First-principles data

compound; space group; system; functional; remark; result
V_O defect in amorphous In₂O₃; -; 180-atom model no. 3, E_F = E_CBM, chemical potential from ½O₂; HSE06 (relaxed in HSE06); "a learned potential made the glass; not checked against measurements"; ΔE_f(min) + ΔE_m(long-range) for charge state +2 2.45 eV
SiO₂ on strained Si₀.₇₅Ge₀.₂₅(110), lattice-matched in-plane to Si; -; Si dangling bond (backed by three Si, a centre of the Pb family) near the interface, 0.7 Å into the Si0.75Ge0.25 from interface 2, total charge 0, reaction: Si-H → bare Si + H in a nearby bond; r²SCAN + transition-state theory with a kT/h prefactor; "one path at one site in one model; the same calculation in HSE06 missed its lab check"; "log10 k_f (k_f in s⁻¹, ZPE-corrected) at 125 °C -19.6; log10 k_f (k_f in s⁻¹, ZPE-corrected) at 400 °C -6.1; log10 k_r (s⁻¹, ZPE-corrected, T = 125 °C) 5.1; log10 k_r (s⁻¹, ZPE-corrected, T = 400 °C) 8.5"
TaCl₅ adsorbed on the clean RuAl(110) surface; -; associative (non-dissociative) adsorption at 1.00 nm⁻²; vdW-DF2; "the same calculation in r2SCAN+rVV10 missed its lab check; at best metastable, as a reacted form is lower in r2SCAN+rVV10"; adsorbate binding energy E_b (more negative = stronger binding) -1.76 eV
one N atom replacing one O atom in amorphous In-Ga oxide (In:Ga atomic ratio 2:1); -; avg. of 5 sites, 2 In + 1 Ga around the substituted O position; hybrid DFT (HSE06); "a learned potential made the glass; not checked against measurements, and a related check on crystals missed"; transition level ε(−/+) measured from the VBM 1.98 eV
interstitial F at the coincidence interface of Si-terminated NiSi2(111) with Ti-terminated TiN(111); -; solute coverage 1 atom per 0.88 nm², 7:12 coincidence cell, 10.9° rotation, TiN strained -2.8% and -2.8%; DFT (r2SCAN); "this method missed its lab check; an idealized interface, with no sites tried inside the TiN; the conductor would break within itself first"; "Δ(2γ_int) per solute atom in the Rice-Wang model, solute on the NiSi₂ fracture surface (negative = embrittling) -1.55 eV; change in work of separation per unit area, solute on the NiSi₂ fracture surface -0.28 J/m²"
HfF4(100) with one added HfF4 unit; -; reaction Hf* + 4 F* + Al(CH3)3(g) → HfF3(CH3)(g) + AlF(CH3)2(g) at the added Hf atom (originally bonded to 6 F), 1.52 nm² cell; RPBE//r²SCAN+rVV10; r2SCAN+rVV10 missed its lab check on which materials etch; overall reaction energy, normalised to the number of atoms removed 0.02 eV
GaN; -; B_Ga-V_Ga associate, charge -2, spin 1/2, about C1 symmetry, nucleus: Ga with 4 N at 1.93 to 1.99 Å, 4.36 Å from the atom with the most spin; hybrid DFT (HSE06); -; "e²qQ/h for ⁶⁹Ga 7.66 MHz; η_Q 0.65; atomic spin population (Voronoi partitioning) 0.011 electrons; PAW-sphere s spin population of the atom 0.002 electrons; site-projected net spin of p character (PAW sphere) 0.009 electrons; N_d↑ − N_d↓ in the atom's PAW sphere 0.001 electrons"
amorphous oxide with a metal composition of In:Ga:Zn = 1:1:4; -; "In atom (with a share of the trapped electrons; neighbours O at 2.07, 2.09 and 2.27 Å; nearest metal Zn at 2.45 Å; 4.27 Å from the defect) at interstitial H (charge -1; as a hydroxyl; nearest metals Ga at 2.5 Å, Zn at 2.6 Å, Zn at 2.6 Å, In at 2.6 Å and Zn at 2.7 Å)"; DFT (r2SCAN); "a learned potential made the glass; it may ionize in a larger cell; metals trap two of the electrons, and in HSE06 such forms are almost never as stable as charge +1"; change in s-orbital occupation in the atomic sphere relative to the same atom in the defect-free structure 0.20
amorphous HfO2 with 6.7 OH per nm²; -; "dichlorobis(cyclopentadienyl)hafnium adsorbed on a full inhibitor layer of (dimethylamino)trimethylsilane (bound by SiMe3(NMe2) + H* → SiC3H9* + C2H7N; 2.5 per nm²), less one molecule per cell,, 1.19 nm² cell"; transition-state theory on r²SCAN+rVV10; "not checked against measurements; one patch of a glass that a learned potential made; with estimated vibrations"; "Arrhenius activation energy of molecular desorption at 250 °C 0.95 eV; log10 of the frequency factor for molecular desorption in s⁻¹ at 250 °C 17.6; log10 of the molecular desorption rate constant in s⁻¹ at 150 °C 6.3; log10 of the molecular desorption rate constant in s⁻¹ at 250 °C 8.5; log10 of the molecular desorption rate constant in s⁻¹ at 350 °C 10.0"
(0001) surface of AlN, three quarters of its topmost aluminum atoms capped by NH₂ and the remainder by NH₃, following adsorption of 4.0 HF per square nanometer; -; removal of one surface atom as NH3(g), 1.00 nm² supercell; RPBE//r²SCAN+rVV10; "not checked against measurements; an upper bound; the polar slab has an unscreened field"; energy of removal at the most favourable site found, using surface ligands where any are needed 0.10 eV
organosilicate glass (SiCOH) with CH3/Si = 1/3 (Si₃₀C₁₀O₅₅H₃₀ model); -; reaction Si-O + HCl → Si-Cl + H-O of one molecule with one Si-O bond, single typical site: bond length 1.62 Å, Si under attack with 4 O neighbors, departing O with 2 Si neighbors and a bond angle of 132°; PBE0-D3(BJ) on r²SCAN+rVV10 geometries; the glass is a bond-switching model; "theoretical supercell bandgap at the Γ point prior to insertion of the molecule 7.95 eV; theoretical supercell band gap at Γ with the unreacted molecule nearby 7.95 eV; theoretical E_g(Γ) of the product cell 7.98 eV"
amorphous oxide with a metal composition of In:Ga:Zn = 2:1:1; -; O atom (bonded to 1 In and 2 Ga at 1.82 to 2.16 Å), no defects, quench #7; LAK on r²SCAN geometries; "such values missed their lab check; a learned potential made the glass"; ¹⁷O quadrupolar coupling constant C_Q 5.10 MHz
otherwise adsorbate-free Ge(001)(2×1); -; band of the bend of GeH bonded to three Ge (2 modes per cell) at the reacting site before the step I* + H* → HI(g) (at facing atoms of two dimer rows (Ge-I and Ge-H)), 2.6 nm² surface cell; DFT (PBEsol); -; mean harmonic wavenumber weighted by IR intensity 519 cm⁻¹
the gas-phase dissociative electron attachment e⁻ + MoCl3(NH2) → MoCl3 + NH2⁻; -; -; PBE0-D3(BJ)//ωB97X-D3(BJ); not checked against measurements; thermochemical threshold E_th(0 K) 2.49 eV
HfZrO4; Pc; La on Hf's site next to interstitial H, an ordered alloy, in its lowest form at each charge; hybrid DFT (HSE06); not checked against measurements; "transition level ε(2−/0) measured from the VBM 3.87 eV; pressure dependence of the (0/-2) level above E_V, d(E_T − E_V)/dP 3 meV/GPa; shift per unit pressure of the (0/-2) trap depth measured from the conduction band edge, E_C − E_T 8 meV/GPa"
amorphous ternary oxide containing indium and zinc in a mole ratio of 2 to 1; -; "O atom (bonded to 2 In and 1 Zn; 3.08 Å from the defect) at an O vacancy (charge 0; the missing O was bonded to 3 In; nearest metals In at 1.6 Å, In at 2.0 Å, In at 2.3 Å, In at 3.6 Å and In at 3.6 Å)"; LAK on r²SCAN geometries; "such values missed their lab check; a learned potential made the glass; it may ionize in a larger cell"; ¹⁷O quadrupolar coupling constant C_Q 4.29 MHz
tetragonal (P42/nmc) phase of ZrO₂ doped with Lu on 6.25% of cation sites, with 1.56% of the O sites vacant for charge compensation; -; on a (111) polar-phase template at +2% epitaxial strain, in its own energetically favored orientation, one Zr₃₀Lu₂O₆₃ quasirandom configuration; r²SCAN+rVV10; "not checked against measurements; the tetragonal cell is distorted, and is tetragonal only on average"; average high-frequency dielectric constant ε_∞ 4.98
low-density amorphous InGaZnO₄ (5.53 g/cm³); -; Ga atom (bonded to 4 O at 1.81 to 1.88 Å) (the lower in coupling of 2 such), no defects, quench #8; DFT (r2SCAN); "such values missed their lab check; a learned potential made the glass; the sign means little, as η is near 1"; "C_Q(⁷¹Ga) -11.8 MHz; asymmetry parameter η of the electric field gradient tensor 0.96"
6-atom W cluster on the Cu(100) surface; -; lowest-energy structure found, unreacted with the surface; DFT (PBEsol); "the same calculation in r2SCAN+rVV10 missed its lab check; rests on an intact structure that is metastable against reacting with the surface"; "cluster binding energy per atom vs. separated adatoms on the surface (positive = bound) 2.75 eV; dissociation energy for loss of one atom as an isolated adatom 3.08 eV; energy per atom relative to the bulk metal 2.24 eV; per-atom atomization energy of the supported cluster, to free atoms and the bare surface 6.90 eV; energy to split into supported clusters of 4 and 2 atoms 2.41 eV; energy to split into supported clusters of 3 and 3 atoms 2.91 eV"
alpha-quartz SiO₂; P3₂21; point defect Nᵢ, lowest-energy configuration for each charge state; hybrid DFT (HSE06); "the supercell may bias an open shell's anisotropy; not checked against measurements"; "lowest principal value of the force dipole tensor at defect charge q = 0 (positive when it dilates the crystal) 0.1 eV; second-largest principal component of the elastic dipole tensor for charge state 0 (positive if the defect expands the lattice) 2.6 eV; maximum eigenvalue of the elastic dipole tensor P_ij for q = 0 (positive = expansive) 3.8 eV"
clean (0001) surface of ruthenium; -; "pentakis(dimethylamido)tantalum adsorbed on a full inhibitor layer of butanethiol (bound by BuSH → C4H9S* + ½ H2; 5.7 per nm²), surface cell area 1.57 nm²"; rev-vdW-DF2//r²SCAN+rVV10; not checked against measurements; molecular E_ads, negative for exothermic adsorption -0.57 eV
hydroxylated m-ZrO₂(-111) slab carrying 4.5 bridging OH per nm²; -; "reaction Zr(NMe2)4 → Zr(NMe2)3* + NMe2* (with further changes of bonds; Zr(NMe2)4 = tetrakis(dimethylamido)zirconium), surface cell area 1.33 nm²"; r²SCAN+rVV10; "this method missed its lab check on barriers; a lower path may exist"; TS energy relative to separated reactants -1.64 eV
amorphous Al₂O₃ film surface with an areal OH density of 7.2/nm²; -; reaction O-H* + Si3H8 → O-SiH2(SiH3)* + SiH4, surface cell area 1.11 nm²; ωB97M-V//r²SCAN+rVV10; "r2SCAN+rVV10 missed its lab check on barriers; a higher saddle may lie on the way; one patch of a glass that a learned potential made; other bonds change too; the slab has a lower form"; TS energy relative to separated reactants 0.20 eV
the aqueous cleavage of the Si-N bond of Si(NH2)2F-NHSiH3 (a cluster model of silicon nitride) by H2O2 (keeping its O-O bond); -; 3 further explicit waters, etchant at 1 mol/L, associative path; LC-ωPBE-D3(BJ)/SMD//B3LYP-D4; "this method missed its lab check; in ωB97M-V/SMD it lies below a neighboring minimum, so is no barrier from that side; a structure keeps a stray imaginary mode"; G(TS2) − G(separated reactants) for H transfer at 25 °C 42.5 kJ/mol
o-HfO₂(100)/a-Al₂O₃ heterostructure; -; "Hf atom (bonded to 7 O at 1.95 to 2.81 Å; 1.2 Å into the orthorhombic HfO2 from the interface) in a stack"; HSE06 ΔSCF; "atoms' shifts narrowly missed their lab check; one small model of the interface; the frozen core made Hf's shifts 21% too large in test molecules"; Hf 4f binding energy shift with respect to the average peak position within the orthorhombic HfO₂ -0.12 eV
tetragonal (P42/nmc) Hf0.5Zr0.5O2 with Si on 6.25% of the cation sites and uncompensated vacancies on 3.12% of the O sites; -; stress-free, one quasi-random Hf15Zr15Si2O62 cell; DFT (PBEsol); "not checked against measurements; the tetragonal cell is distorted, and is tetragonal only on average"; theoretical bandgap (counting any defect levels) 0.9 eV
otherwise H-covered Si(110); -; band of the Si-H stretch of SiH3 bonded to Si (3 modes per cell) at the reacting site after the step SiH4(g) → SiH3* + H* (at two bonded surface atoms (bare Si and bare Si)), 1.3 nm² cell; r²SCAN+rVV10; the product may have lower forms; "avg. bond length (stretching bonds) 1.485 angstrom; Cartesian harmonic force constant k coupling the two atoms along their bond 16.6 eV/Å²"
zircon-type HfSiO₄; -; point defect Al_Si, charge +1, spin 1, about C2 symmetry, nucleus: O with 1 Si at 1.63 Å and 2 Hf at 2.13 to 2.27 Å, 2.79 Å from the atom with the most spin, mean of 2 alike; PBEsol on HSE06 geometries; "a lower, rearranged state exists; not a gapped ground state in this method"; "¹⁷O hyperfine coupling (A_xx + A_yy + A_zz)/3 -1.01 MHz; uniaxial hyperfine constant b of the oxygen-17 nucleus (A∥ = a + 2b) -2.42 MHz; ¹⁷O quadrupolar coupling constant C_Q -2.35 MHz; atomic spin population (Voronoi partitioning) 0.031 electrons"
amorphous ternary oxide containing indium and zinc in a mole ratio of 1 to 2; -; "Zn atom (bonded to 4 O; 3.35 Å from the defect) at an O vacancy (charge +2; the missing O was bonded to 1 In and 3 Zn; nearest metals In at 2.3 Å, Zn at 2.4 Å, Zn at 2.5 Å, Zn at 2.7 Å and Zn at 3.3 Å)"; LAK on r²SCAN geometries; "such values missed their lab check; a learned potential made the glass"; C_Q(⁶⁷Zn) -17.0 MHz
tetragonal SrNi₄Sn₂; I4/mcm; r2SCAN lattice parameters and atomic positions; r²SCAN + Boltzmann transport with a constant mean free path; "this method missed its lab check; the bands' parts of the mean Hall coefficient nearly cancel, so unequal scattering could change even its sign"; "low-field ordinary Hall constant at 295 K for a field applied along the a direction (positive if hole-like) -0.447 ×10⁻¹⁰ m³/C; weak-field ordinary Hall constant at 295 K for a c-axis field (positive if hole-like) -2.09 ×10⁻¹⁰ m³/C; ordinary Hall effect (OHE) coefficient averaged over orientations at 295 K (weak field, negative for electrons) -0.996 ×10⁻¹⁰ m³/C"
gaseous POCl3⁺; -; doublet, cation of: phosphoryl chloride; ωB97X-D3(BJ); -; "net atomic charge of phosphorus in the Hirshfeld scheme 0.47 e; net atomic charge of oxygen in the Hirshfeld scheme -0.02 e; lowest Cl Hirshfeld atomic charge 0.17 e; maximum Hirshfeld atomic charge q_max(Cl) 0.20 e; integrated spin density on the P atom (Hirshfeld partitioning) 0.04; integrated spin density on the O atom (Hirshfeld partitioning) 0.82"
H₂S on the clean TiO₂-terminated tetragonal SrTiO₃(001) surface; -; associative (non-dissociative) adsorption at 0.83 nm⁻²; RPBE-D3//r²SCAN+rVV10; "not checked against measurements; the real surface's reconstruction is left out"; adsorbate binding energy E_b (more negative = stronger binding) -0.57 eV